DFT results

## methylated amorphous SiO2 (a model of SiOCH), with 2.8 Si-CH3 and 1.4 OH per nm², carrying the product of O-H* + Ru(cymene)(chd) → O-Ru(cymene)(chd·H)*, reaction Ru(cymene)(chd·H)* + H2 → RuH(cymene)* + chd·H2, surface cell area 1.45 nm²
r2SCAN+rVV10 results
remark: one patch of a glass that a learned potential made; the slab may have a lower form
length of the new Ru-H bond in the product: 1.62 Å

## CH2 adsorbed on bare Ru(0001), coverage 0.99 per nm², intact
r2SCAN+rVV10 results
net Bader charge on the adsorbate: -0.49 e
work function change on adsorption: -0.24 eV
magnitude of the adsorbate's Hirshfeld spin moment: 0.00 μB

## low-density a-InGaZnO4 (ρ = 5.53 g/cm³), In atom (bonded to 5 O; to 6 O without the defect; 3.66 Å from the defect) at an O vacancy holding two H (charge 0; as two H on metals; the missing O was bonded to 2 In and 2 Zn; nearest metals In at 2.0 Å, Zn at 2.2 Å, In at 2.3 Å, Zn at 2.5 Å and Zn at 3.5 Å)
HSE06 on r2SCAN geometries results
remark: such values missed their lab check, which had only other elements; a learned potential made the glass
quadrupole coupling C_Q of ¹¹⁵In: -304 MHz

## PF3/Rh(111) with 3.0 PF3 nm⁻² preadsorbed, supercell area of 1.01 nm²
rev-vdW-DF2 results
net Bader charge on the adsorbate: 0.09 e
work function change on adsorption: 0.01 eV
highest harmonic wavenumber of the adsorbate: 822 cm-1